| Crystal | Space group | Method | Elastic shear modulus [GPa] | Modulus of elasticity [GPa] |
|---|---|---|---|---|
| Ag3GeO4 | #218 | DFT-r2SCAN | 22 | 61 |
| KAu4Sn6 | #70 | DFT-r2SCAN | 24 | 65 |